Simulation summary

Calculations on the (110) surface of Rb3CrH6 [Fm-3m] (9.3 Å film) with DFT (r2SCAN) yield an E_surf of 0.39 J m⁻².
With MACE-MPA-0 (machine-learned potential), we obtain for Th₂NSbO(100) [#119] (10.0 Å film) an E_surf of 1.12 J m⁻².
With HISS, we obtain for InAu₅Ca₄(110) [#123] (5.0 Å film) (remark: doubtful: it includes the strain energy of another functional's geometry) an E_surf of 0.55 J m⁻².
Calculations on In₆TiSc₅(001) [#71] (13.3 Å film) with SOGGA (remark: doubtful: it includes the strain energy of another functional's geometry) yield an E_surf of 1.15 J m⁻².